Computed values

When an O-on-S substitution in ordered ZnSe0.25S0.75 (P-43m, No. 215) (chemically ordered alloy, elemental reservoirs (Δμi = 0 for all species)) is calculated with HSE06 (remark: not checked against measurements), the midgap formation energy is -0.46 eV, the ground-state defect charge for EF − EV = Eg/2 is 0.00 e and the formation energy (charge 0, Fermi level at VBM) is -0.46 eV.

When a Pd-on-Mg substitution in ordered Mg0.125Zn0.875Se (F-43m, No. 216) (chemically ordered alloy, elemental reservoirs (Δμi = 0 for all species)) is calculated with HSE06 (remark: a hybrid suits this metal reservoir poorly; not checked against measurements), the midgap formation energy is 3.32 eV, the ground-state defect charge for EF − EV = Eg/2 is 0.00 e, the formation energy (charge +1, Fermi level at VBM) is 2.86 eV, the formation energy (charge 0, Fermi level at VBM) is 3.32 eV and the formation energy (charge -1, Fermi level at VBM) is 4.71 eV.

We ran r2SCAN with HSE06 band edges on Nb on Li's site in ferroelectric LiTaO3 (R3c) (with the pure elements as reservoirs) (remark: an unsure finite-size correction; not checked against measurements) and found that its midgap formation energy is -2.50 eV and its ground-state defect charge for EF − EV = Eg/2 is 4 e.

When Ga on La's site in rhombohedral LaAlO3 (R-3c) (with the pure elements as reservoirs) is calculated with HSE06 (remark: a hybrid suits this metal reservoir poorly; not checked against measurements), the midgap formation energy is 6.78 eV, the ground-state defect charge for EF − EV = Eg/2 is 0.00 e, the formation energy (charge +2, Fermi level at VBM) is 5.79 eV, the formation energy (charge 0, Fermi level at VBM) is 6.78 eV and the formation energy (charge -2, Fermi level at VBM) is 13.50 eV.

We ran r2SCAN with HSE06 band edges on a Ta-on-Ga substitution in ordered Ga0.25Al0.75P (P-43m, No. 215) (chemically ordered alloy, elemental reservoirs (Δμi = 0 for all species)) (remark: not checked against measurements) and found that its midgap formation energy is 2.09 eV and its ground-state defect charge for EF − EV = Eg/2 is 1 e.